{"compound": "orthorhombic AsB₂N", "space_group": "Imm2, #44", "method": "rVV10", "volumetric mass density [g/cc]": 3.292, "mean nearest-neighbor separation [Å]": 1.622, "lattice parameter a [Å]": 2.855, "unit-cell parameter b [Å]": 27.54, "cell length c [Å]": 5.675, "mean distance d_avg of the 3 nearest atoms from the As site [Å]": 1.923}
{"compound": "trigonal EuLaO₃", "space_group": "P3m1, #156", "method": "MACE-MPA-0 (machine-learned potential)", "bulk modulus B [GPa]": 102}
{"compound": "SbS2F", "space_group": "P42/mmc", "method": "PBEsol", "cell volume per atom [Å³/atom]": 27.7}
{"compound": "hexagonal HfSiTi", "space_group": "P6₃/mmc, #194", "system": "+1.2% biaxial strain in the (0001) plane", "method": "r2SCAN", "remark": "doubtful", "density of states within about 0.2 eV of the Fermi energy [states/eV per atom]": 0.294}
{"compound": "CrCoNi2B4", "space_group": "Pm", "system": "-1.5% biaxial strain in the (001) plane", "method": "PBEsol", "cell volume per atom [Å³/atom]": 7.8}
{"compound": "rhombohedral C₅Ta₂Ti₂V", "space_group": "R-3m, #166", "method": "PET-MAD-S 1.6 (machine-learned potential)", "cell volume per atom [Å³/atom]": 10.3}
{"compound": "hexagonal FH₂La", "space_group": "P6/mmm, #191", "method": "WC", "bulk modulus B [GPa]": 58}
{"compound": "orthorhombic ordered Sn₀.₅Ge₀.₅O₂", "space_group": "Cmmm, #65", "system": "-1.5% uniaxial strain along [010]", "method": "PBE", "wavenumber of the lowest-lying optical phonon at the Brillouin zone centre (negative if imaginary) [1/cm]": 118.0}
{"compound": "WNbMo2", "space_group": "P2/m", "system": "on the lattice of TaNbMo2", "method": "revPBE", "density of states within about 0.2 eV of the Fermi energy [states/eV per atom]": 0.462, "mean Fermi speed [10⁵ m/s]": 7.228}
{"compound": "zinc-blende CdSe", "space_group": "F-43m", "system": "on the lattice of CdS", "method": "PBEsol", "remark": "without LO-TO splitting", "maximum zone-center phonon frequency (no LO-TO splitting) [1/cm]": 208, "experiment": "unstrained CdSe (zincblende, F-43m): zone-centre TO phonon 169 cm⁻¹ (300 K)"}
{"compound": "monoclinic AlInN₁₀Sc₈", "space_group": "P2/m, #10", "system": "+4.5% biaxial strain in the (001) plane, other dimensions held", "method": "LDA", "mean nearest-neighbor separation [Å]": 2.236, "minimum first-shell coordination distance d_min of In [Å]": 2.310, "distance from indium to the furthest atom in its first coordination sphere [Å]": 2.323}
{"compound": "tetragonal ordered Hf₀.₅Ti₀.₅N", "space_group": "P4/mmm, #123", "method": "r2SCAN", "formation energy from the elements [eV/atom]": -1.89}
{"compound": "Sr2ZnWO6", "space_group": "P21/c", "system": "+1.5% uniaxial strain along [010], other dimensions held", "method": "PET-MAD-S 1.6 (machine-learned potential)", "strain energy E_s [meV per atom]": 1.861, "uniaxial stress (tension positive) [GPa]": 3.135}
{"compound": "orthorhombic GeSi₃TaTi₃", "space_group": "Pmm2, #25", "method": "PBEsol", "lattice parameter a [Å]": 3.576, "unit-cell parameter b [Å]": 4.429, "cell length c [Å]": 7.517, "volumetric mass density [g/cc]": 6.714, "mean nearest-neighbor separation [Å]": 2.577}
{"compound": "trigonal CuS₂Zn", "space_group": "P3m1, #156", "method": "PBE", "formation energy from the elements [eV/atom]": -0.45}
{"compound": "monoclinic Al₂Ga₃InP₆", "space_group": "Pm, #6", "method": "PBE", "formation energy from the elements [eV/atom]": -0.45}
{"compound": "TiSi2O6", "space_group": "C2", "method": "r2SCAN", "remark": "doubtful: it includes the strain energy of another functional's geometry", "formation energy from the elements [eV/atom]": -3.09}
{"compound": "rhombohedral MgO₃Si", "space_group": "R32, #155", "method": "PBEsol", "remark": "doubtful", "hole conductivity effective mass (directional harmonic mean) [m0]": 2.634}
{"compound": "trigonal NSn₆", "space_group": "P-31c, #163", "method": "rev-vdW-DF2", "cell volume per atom [Å³/atom]": 23.8}
{"compound": "KLaHf2O6", "space_group": "Fm-3m", "system": "on the lattice of KLaTi2O6", "method": "HSEsol", "calculated band-gap energy [eV]": 4.86}
{"compound": "orthorhombic SSe₃TeZn₅", "space_group": "Imm2, #44", "system": "+1.6% biaxial strain in the (001) plane, other dimensions held", "method": "Stillinger-Weber (force field)", "strain energy E_s [meV per atom]": 6.572, "direction-averaged in-plane stress σ_ip (positive for tension) [GPa]": 2.744}
{"compound": "monoclinic Bi₃SbSe₃Te₃", "space_group": "Pm, #6", "method": "r²SCAN+rVV10", "wavenumber of the lowest-lying optical phonon at the Brillouin zone centre (negative if imaginary) [1/cm]": 35.01}
{"compound": "Sc3InAl2N6", "space_group": "P4mm", "system": "+1.6% biaxial strain in the (001) plane", "method": "PET-MAD-S 1.6 (machine-learned potential)", "wavenumber of the lowest-lying optical phonon at the Brillouin zone centre (negative if imaginary) [1/cm]": -193.9}
{"compound": "trigonal ordered Sn₀.₂₅Si₀.₇₅", "space_group": "P3m1, #156", "system": "at 3 GPa", "method": "r²SCAN+rVV10", "density of states within about 0.4 eV of the Fermi energy [states/eV per atom]": 0.141}